CuPt-ordered InGaP2 (R3m), -3.6% biaxial strain in the (10-10) plane by PET-OMat-S+D3(BJ) (machine-learned potential) → lowest ω_opt(Γ) (< 0 if imaginary) 43.01 cm-1
LaRbS2 (R-3m), +2.4% biaxial strain in the (10-10) plane by r²SCAN → lowest ω_opt(Γ) (< 0 if imaginary) 60.67 cm-1, one-third of the trace of the high-frequency dielectric tensor 4.237, static refractive index n(0) averaged over directions 2.058
Si3Ge2Sn (P3m1), +2.4% biaxial strain in the (0001) plane by GFN1-xTB (tight binding) → lowest ω_opt(Γ) (< 0 if imaginary) 41.28 cm-1
boron nitride, isolated sheet, +2% biaxial strain in its plane by LDA → lowest ω_opt(Γ) (< 0 if imaginary) 831.4 cm-1
ScAlN2 (R-3m) by PET-MAD-S 1.6+D3(BJ) (machine-learned potential) → lowest ω_opt(Γ) (< 0 if imaginary) 248.6 cm-1
zinc selenide (P4/nmm) by PET-MAD-S 1.6+D3(BJ) (machine-learned potential) → lowest ω_opt(Γ) (< 0 if imaginary) 87.57 cm-1
NbRuCoAl (P4mm), -1% uniaxial strain along [001] by PBEsol → lowest ω_opt(Γ) (< 0 if imaginary) 162.5 cm-1
Pd6PtFe (Cmcm) by EAM (force field) → lowest ω_opt(Γ) (< 0 if imaginary) 79.77 cm-1
rhombohedral arsenic, +2.4% uniaxial strain along [1-100], other dimensions held by PBE+D4 → lowest ω_opt(Γ) (< 0 if imaginary) 150.0 cm-1
In2SeS (P-3m1) by PET-OMAD-S+D3(BJ) (machine-learned potential) → lowest ω_opt(Γ) (< 0 if imaginary) 23.37 cm-1
SnSiO4 (I41md) by rigid-ion Morse (force field) → lowest ω_opt(Γ) (< 0 if imaginary) -212.9 cm-1
HgCdS2 (P3m1) by LDA → lowest ω_opt(Γ) (< 0 if imaginary) 29.08 cm-1
GaBP2 (P3m1) by PET-MAD-S 1.6 (machine-learned potential) → lowest ω_opt(Γ) (< 0 if imaginary) 135.6 cm-1
rock-salt sodium bromide (Fm-3m), -3.6% biaxial strain in the (001) plane, other dimensions held by PBEsol → lowest ω_opt(Γ) (< 0 if imaginary) 129.5 cm-1, one-third of the trace of the high-frequency dielectric tensor 3.023, static refractive index n(0) averaged over directions 1.739, linear birefringence (e-ray index minus o-ray index) 0.003; vs measured: unstrained NaBr (B1, Fm-3m): refractive index 1.6412 (at 589 nm); unstrained NaBr (rocksalt, Fm-3m): electronic permittivity 2.6 (long-wavelength electronic)
B2 RuAl (Pm-3m), -1.2% biaxial strain in the (001) plane by PBE → lowest ω_opt(Γ) (< 0 if imaginary) 317.3 cm-1
PbZrO3 (Amm2), at 6 GPa by PET-OMat-S (machine-learned potential) → lowest ω_opt(Γ) (< 0 if imaginary) -63.83 cm-1
Zr3Hf2S10, isolated sheet, -1.2% biaxial strain in its plane by PBE → lowest ω_opt(Γ) (< 0 if imaginary) 25.07 cm-1
C (Fd-3m), -1% uniaxial strain along [001] by PBE → lowest ω_opt(Γ) (< 0 if imaginary) 1302 cm-1
Ge3Sn (P-4m2) by SevenNet-0 (machine-learned potential) → lowest ω_opt(Γ) (< 0 if imaginary) 39.60 cm-1
MgZnO2 (P3m1), +1.6% uniaxial strain along [0001] by PBE → lowest ω_opt(Γ) (< 0 if imaginary) 127.5 cm-1, one-third of the trace of the high-frequency dielectric tensor 3.771
VMn3Li2O8 (C2/m) by PET-OMat-S (machine-learned potential) → lowest ω_opt(Γ) (< 0 if imaginary) 141.7 cm-1
ZnMgRb2F6 (P4/mmm) by PBEsol → lowest ω_opt(Γ) (< 0 if imaginary) 91.41 cm-1, one-third of the trace of the high-frequency dielectric tensor 2.375
cubic potassium hexafluorosilicate (Fm-3m) by r²SCAN → lowest ω_opt(Γ) (< 0 if imaginary) 68.93 cm-1, one-third of the trace of the high-frequency dielectric tensor 1.863, static refractive index n(0) averaged over directions 1.365, linear birefringence (e-ray index minus o-ray index) 0.000; vs measured: refractive index 1.3391 (I1_1 type, at 589 nm)
AlTlSSe (R3m) by optB88-vdW → lowest ω_opt(Γ) (< 0 if imaginary) 47.68 cm-1